PBEsol run on Nb2MoNi (P4/mmm) finished: Debye characteristic temperature from elastic data = 353.2 K